DFT results

Q: What does DFT-PBEsol give for trigonal ordered Ga0.5Al0.5As0.5Sb0.5 (P3m1, trigonal)?
A: The hole mass (harmonic mean over directions) is 0.120 m_e, the shear modulus (Hill average) is 34.11 GPa, the Young's modulus (Hill average) is 86.19 GPa, the elastic constant C11 is 112.2 GPa, the elastic constant C12 is 40.87 GPa and the elastic constant C13 is 28.26 GPa.

Task: estimate the DFT (LDA) result for rhombohedral Sc3GaO6 (R3, rhombohedral).
Answer: volume 10.8 Å³/atom

Task: estimate the PET-OMAD-S+D3(BJ) (machine-learned potential) result for rhombohedral ordered Sn0.2Si0.8C (R3m, rhombohedral).
Answer: lowest optical phonon at the zone centre (negative if imaginary) 98.44 cm⁻¹

Task: estimate the GFN1-xTB (tight binding) result for Pb6SeTe5 (P-3m1) (+1% uniaxial strain along [11-20]).
Answer: energy relative to the unstrained cell 0.487 meV/atom and uniaxial stress, positive in tension 0.529 GPa

As measured, Zn (P63/mmc) has a plasma energy of 10.01 eV and a plasma energy of 10 eV.
Task: estimate the DFT-PBE result for hcp Zn (P63/mmc, hexagonal).
Answer: Drude plasma energy (mean over directions) 9.052 eV, Drude plasma energy (in the basal plane) 8.718 eV, Drude plasma energy (along c) 9.686 eV, resistivity times mean free path, ρλ (mean over directions) 9.299 10⁻¹⁶ Ω m², resistivity times mean free path, ρλ (in the basal plane) 9.613 10⁻¹⁶ Ω m² and resistivity times mean free path, ρλ (along c) 8.729 10⁻¹⁶ Ω m²

Q: What does DFT-PBEsol give for orthorhombic ordered W0.5Mo0.5N (Pmm2, orthorhombic) ([010]–[100] shear strain: +2.25%)?
A: The calculated band gap is 0.00 eV.

Task: estimate the DFT-PBEsol result for rhombohedral Mg3Al2S6 (R3, rhombohedral).
Answer: electron effective mass 0.30 m_e

Q: What does DFT-PBEsol give for orthorhombic Cs4GaVAs4 (I222, orthorhombic)?
A: The lattice constant a is 6.218 Å, the lattice constant b is 7.755 Å, the lattice constant c is 14.42 Å, the density is 4.548 g/cm³, the mean distance to the nearest neighbour is 2.820 Å and the shortest distance from As to its first shell of neighbours is 2.383 Å.

Q: What does DFT (r2SCAN) give for monoclinic MnPS3 (C2/m, monoclinic) ((001) biaxial strain, ε_∥ = +2%, ε_⊥ = 0)?
A: The magnetic moment is 0.00 μB/atom.

Q: What does DFT (r2SCAN) give for trigonal NiAu2In3 (P3m1, trigonal) (remark: doubtful: it includes the strain energy of another functional's geometry)?
A: The formation energy is 0.01 eV/atom.

Task: estimate the DFT (LDA) result for monoclinic TiHf2SiO8 (Pm, monoclinic).
Answer: calculated smallest direct gap 1.865 eV

Q: What does PET-OMat-S (machine-learned potential) give for trigonal ordered Ga0.5Al0.5Sb (P3m1, trigonal) (remark: without LO-TO splitting)?
A: The highest zone-center phonon is 303 cm-1.